formula; symmetry; functional; computed band gap [eV]
TlYbI3; R-3; HSE06; 2.99
P₄S₁₆; P-1; r2SCAN+D4; 2.52
La5V4N10; I4/mmm; PBE; 0.00
K2CuTaS4; Fddd; HSE06; 2.92
CsScSi₂O₅(OH)₂; P2₁; DD-r2SCANH with spin-orbit coupling; 8.77
Na₃NbO₄; P-43m; HSE06; 5.52
KNaPtAs₂; P2₁/c; HSE06; 1.24
Bi₂Ge₂Te₅; C2/m; r2SCAN+D4; 0.43
RbK₂ScF₆; P2₁/c; HSE06; 8.71
SrLaCoFeO₆; P2₁/m; r2SCAN+U; 0.17
KAlS2; Pna21; HSEsol; 4.77
Tl₃YBr₆; P2₁/c; HSE06; 4.13